Simulation summary

| Crystal | System | Functional | Remark | Result |
|---|---|---|---|---|
| hydroxylated monoclinic ZrO2(-111) surface bearing 4.5 bridging OH per nm² | reaction O-H* + Sn(NMe2)4 → O-Sn(NMe2)3* + HNMe2 (first ligand exchange), in-plane supercell area of 1.33 nm² | r2SCAN+rVV10 | not checked against measurements | energy of reaction ΔEr (reactants and products both separated) -1.80 eV; reaction energy at the best site found, after byproduct desorption and relative to the separated reactants -2.75 eV; reaction energy from isolated reactants to adsorbed products (before desorption) -2.34 eV; desorption energy of the gas-phase product 0.54 eV |
| bare anatase TiO2 (001) slab | etch step *Ti + *OH + HBr(g) → *Ti-Br + H2O(g) (HBr turning OH into H2O; once the site has reacted with 1 HBr), surface area of 1.28 nm² per cell | ωB97M-V//r2SCAN+rVV10 | not checked against measurements; the surface is metastable, as it has a lower form | reaction energy at infinite separation of both reactants and products -0.21 eV |
| amorphous Si2N2O with 1.7 NH2, 3.4 OH and 3.4 NH per nm² | etch step (*N)(*O)2Si(NH2) + HF(g) + H2O(g) → (*O)2SiF(NH2) + *NH + H2O(g) (HF breaking the Si-N back bond, with H2O as the proton's relay), at the Si that starts bonded to O at 1.63, O at 1.64, N at 1.71 and N at 1.72 Å, whose 1.72 Å bond breaks, 1.18 nm² cell | RPBE//r2SCAN+rVV10 | not checked against measurements; its edge-sharing tetrahedra may be unusually reactive; one patch of a glass that a learned potential made; one site of one small amorphous model; the surface is metastable, as it has a lower form | energy of reaction for infinitely separated reactants and products -0.09 eV; reaction energy from separated reactants to adsorbed products -0.30 eV; desorption energy of the gas-phase product 0.21 eV |
| Hf(CH3)* + H* → Hf* + CH4* on Si-terminated HfSi(210) (axes b < c < a) | - | optB88-vdW//rev-vdW-DF2 | this method puts whole depositions too far uphill | ΔEr (each adsorbed species calculated separately) 0.46 eV |